Computed values

beta-Ga2O3 (No. 12), chlorine-on-oxygen substitution neighboring a calcium-on-gallium substitution, net charge 0, Ga and O sites with Ga–O bond lengths of 1.94–2.07 Å (×6) and 1.84–1.94 Å (×3) respectively by r²SCAN (remark: such values missed their lab check) → initial-state O 1s ΔBE referenced to the defect-free host (1 atom, distance to defect center 2.4 Å, algebraic minimum over 2 nonequivalent sites at that distance) -0.52 eV, initial-state O 1s core-level binding energy shift relative to the pristine crystal for an atom 2.4 Å from the defect center (higher value of 2 inequivalent site types at that distance) -0.22 eV, initial-state O 1s ΔBE referenced to the defect-free host (1 atom, distance to defect center 2.6 Å, algebraic minimum over 2 nonequivalent sites at that distance) -0.88 eV, initial-state O 1s core-level binding energy shift relative to the pristine crystal for an atom 2.6 Å from the defect center (higher value of 2 inequivalent site types at that distance) -0.74 eV, O 1s binding energy shift relative to defect-free bulk in the initial-state approximation (single atom 3.1 Å from the defect centre) 0.41 eV, mean initial-state O 1s binding energy shift of 2 atoms at 3.2 Å from the defect centre, relative to the pristine crystal -0.04 eV
monoclinic ZrO2, vacant oxygen site neighboring a lanthanum-on-zirconium substitution, net charge +1, at the O lattice position having 3 Zr atoms 2.05 to 2.16 Å away by r²SCAN (remark: such values missed their lab check) → O 1s binding energy shift relative to defect-free bulk in the initial-state approximation (single atom 2.3 Å from the defect centre) 0.09 eV, initial-state O 1s ΔBE referenced to the defect-free host (1 atom, distance to defect center 2.5 Å, algebraic minimum over 2 nonequivalent sites at that distance) -0.18 eV, initial-state O 1s core-level binding energy shift relative to the pristine crystal for an atom 2.5 Å from the defect center (higher value of 2 inequivalent site types at that distance) 0.55 eV, mean initial-state O 1s binding energy shift of 2 atoms at 2.6 Å from the defect centre, relative to the pristine crystal 0.01 eV, initial-state O 1s ΔBE referenced to the defect-free host (1 atom, distance to defect center 3.0 Å, algebraic minimum over 2 nonequivalent sites at that distance) 0.25 eV, initial-state O 1s core-level binding energy shift relative to the pristine crystal for an atom 3.0 Å from the defect center (higher value of 2 inequivalent site types at that distance) 0.42 eV
ZrHfO4 (No. 7), hydrogen interstitial neighboring a titanium-on-hafnium substitution, polar orthorhombic phase, alternating Hf/Zr (001) layers, charge state +1 by r²SCAN (remark: such values missed their lab check) → O 1s binding energy shift relative to defect-free bulk in the initial-state approximation (single atom 3.0 Å from the defect centre) 0.47 eV, O 1s binding energy shift relative to defect-free bulk in the initial-state approximation (single atom 3.1 Å from the defect centre) 0.26 eV, O 1s binding energy shift relative to defect-free bulk in the initial-state approximation (single atom 3.3 Å from the defect centre) 0.12 eV, initial-state O 1s ΔBE referenced to the defect-free host (1 atom, distance to defect center 3.6 Å, algebraic minimum over 2 nonequivalent sites at that distance) 0.13 eV, initial-state O 1s core-level binding energy shift relative to the pristine crystal for an atom 3.6 Å from the defect center (higher value of 2 inequivalent site types at that distance) 0.22 eV, O 1s binding energy shift relative to defect-free bulk in the initial-state approximation (single atom 4.8 Å from the defect centre) 0.24 eV